First-principles data

Crystal; Symmetry; Case; Method; Remark; Result
alpha-GaN; -; Li-Mg pair (Li_Ga–Mg_Ga), net spin 2 μB at charge -1 and 1 μB at charge -2; HISS; "the pair isn't bound at some charges; from an extrapolated curve; such barriers missed their lab check, and real ones can be far lower"; "classical e⁻ capture barrier (CCD curve crossing, q_initial = -1) 0.85 eV; classical hole capture barrier at charge -2 from the configuration coordinate diagram 0.16 eV"
rutile TiO2; P4_2/mnm, No. 136; W atom occupying a Ti lattice site, net spin 1 μB at charge +1 and 2 μB at charge 0; HISS; "depends on the cell's size; from an extrapolated curve; such barriers missed their lab check, and real ones can be far lower"; "classical e⁻ capture barrier (CCD curve crossing, q_initial = +1) 0.03 eV; Marcus electron-capture barrier, q = +1 0.02 eV"
α-Al2O3; R-3c; interstitial Cu, net spin 1 μB at charge +2 and 0 μB at charge +1; r2SCAN; "from an extrapolated curve; such barriers missed their lab check, and real ones can be far lower"; classical hole capture barrier at charge +1 from the configuration coordinate diagram 0.12 eV
HfZrO4; Pc; N on O's site, on the O site with 2 Hf + 1 Zr neighbours at a mean 2.11 Å, net spin 0 μB at charge +1 and 1 μB at charge 0; HISS; "a lower electronic state was found; one charge is never the lowest (negative U); one vibration describes it poorly; the host also self-traps holes; such barriers missed their lab check, and real ones can be far lower"; classical hole capture barrier at charge 0 from the configuration coordinate diagram 0.01 eV
4H-SiC; P63mc; Mg on Si's site next to Si on C's site, on the quasi-cubic site of C and the quasi-cubic site of Si, net spin 1 μB at charge +1 and 0 μB at charge 0, in a metastable form at charge +1; HSE06; "one charge is never the lowest (negative U); from an extrapolated curve; such barriers missed their lab check, and real ones can be far lower"; classical hole capture barrier at charge 0 from the configuration coordinate diagram 0.08 eV
InGaZnO4; P2/m; Sn on Ga's site next to a vacancy of In, with its cations ordered, on the In site with 6 O neighbours at a mean 2.19 Å, net spin 1 μB at charge -1 and 0 μB at charge -2; HISS; "the same atoms are lower as another defect; such barriers missed their lab check, and real ones can be far lower"; "classical e⁻ capture barrier (CCD curve crossing, q_initial = -1) 0.13 eV; Marcus electron-capture barrier, q = -1 0.16 eV; non-radiative hole-capture barrier by Marcus theory, starting from charge state -2 0.05 eV"
monoclinic HfO2; -; W in an interstitial position, net spin 0 μB at charge +4 and 1 μB at charge +3; r2SCAN; "the spin is unsure; a lower electronic state was found; the host also self-traps holes; such barriers missed their lab check, and real ones can be far lower"; "classical hole capture barrier at charge +3 from the configuration coordinate diagram 0.14 eV; non-radiative hole-capture barrier by Marcus theory, starting from charge state +3 0.13 eV"
β-Ga2O3; C2/m, No. 12; S-vacancy pair (S_O–Va_Ga), on the Ga site with 4 O neighbours at a mean 1.84 Å and the O site with 3 Ga neighbours at a mean 1.87 Å, net spin 0 μB at charge +1 and 1 μB at charge 0; HSE06; "one charge is never the lowest (negative U); the same atoms are lower as another defect; it has rearranged away from the named sites; the host also self-traps holes; such barriers missed their lab check, and real ones can be far lower"; classical hole capture barrier at charge 0 from the configuration coordinate diagram 0.37 eV
zinc-blende CdTe; F-43m, No. 216; Ru atom occupying a Cd lattice site, net spin 4 μB at charge 0 and 3 μB at charge -1; r2SCAN; such barriers missed their lab check, and real ones can be far lower; "classical e⁻ capture barrier (CCD curve crossing, q_initial = 0) 0.04 eV; Marcus electron-capture barrier, q = 0 0.04 eV; classical hole capture barrier at charge -1 from the configuration coordinate diagram 1.38 eV; non-radiative hole-capture barrier by Marcus theory, starting from charge state -1 1.23 eV"
ZB GaAs; -; B-vacancy pair (B_Ga–Va_As), net spin 1 μB at charge 0 and 0 μB at charge -1, in a metastable form at charge 0; HSE06; "the same atoms are lower as another defect; a lower electronic state was found; the pair isn't bound at some charges; one vibration describes it poorly; such barriers missed their lab check, and real ones can be far lower"; "classical e⁻ capture barrier (CCD curve crossing, q_initial = 0) 0.01 eV; Marcus electron-capture barrier, q = 0 0.00 eV; classical hole capture barrier at charge -1 from the configuration coordinate diagram 1.16 eV; non-radiative hole-capture barrier by Marcus theory, starting from charge state -1 0.14 eV"
rutile SnO2; P4_2/mnm, No. 136; Ca atom occupying a Sn lattice site, net spin 1 μB at charge -1 and 0 μB at charge -2; HSE06; "the carrier changes its orbital on the way; such barriers missed their lab check, and real ones can be far lower"; "classical e⁻ capture barrier (CCD curve crossing, q_initial = -1) 0.03 eV; Marcus electron-capture barrier, q = -1 0.11 eV; non-radiative hole-capture barrier by Marcus theory, starting from charge state -2 0.00 eV"
zinc-blende GaSb; F-43m; Ga on Sb's site, net spin 0 μB at charge 0 and 1 μB at charge -1; HSE06; "the spin is unsure; depends on the cell's size; from an extrapolated curve; such barriers missed their lab check, and real ones can be far lower"; "classical e⁻ capture barrier (CCD curve crossing, q_initial = 0) 0.89 eV; classical hole capture barrier at charge -1 from the configuration coordinate diagram 0.04 eV"
alpha-quartz GeO2; P3_121, No. 152; vacant Ge site, net spin 0 μB at charge 0 and 1 μB at charge -1, in a metastable form at charge 0; HISS; "a lower electronic state was found; it has rearranged away from the named sites; one charge is never the lowest (negative U); one vibration describes it poorly; the carrier changes its orbital on the way; from an extrapolated curve; such barriers missed their lab check, and real ones can be far lower"; "classical e⁻ capture barrier (CCD curve crossing, q_initial = 0) 1.05 eV; Marcus electron-capture barrier, q = 0 0.20 eV; non-radiative hole-capture barrier by Marcus theory, starting from charge state -1 0.06 eV"
bixbyite In2O3; Ia-3; Ca on In's site, on the In site with 6 O neighbours at a mean 2.18 Å, net spin 1 μB at charge 0 and 0 μB at charge -1; HSE06; "the same atoms are lower as another defect; the host also self-traps holes; from an extrapolated curve; such barriers missed their lab check, and real ones can be far lower"; "classical hole capture barrier at charge -1 from the configuration coordinate diagram 0.02 eV; non-radiative hole-capture barrier by Marcus theory, starting from charge state -1 0.04 eV"
m-ZrO2; -; Pd atom occupying a Zr lattice site, net spin 0 μB at charge 0 and 1 μB at charge -1; HSE06; "from an extrapolated curve; such barriers missed their lab check, and real ones can be far lower"; classical e⁻ capture barrier (CCD curve crossing, q_initial = 0) 0.72 eV
cubic CaF2; -; vacant Ca site, net spin 0 μB at charge 0 and 1 μB at charge -1; DD-r2SCAN; "a lower electronic state was found; one vibration describes it poorly; such barriers missed their lab check, and real ones can be far lower"; "classical hole capture barrier at charge -1 from the configuration coordinate diagram 0.14 eV; non-radiative hole-capture barrier by Marcus theory, starting from charge state -1 0.17 eV"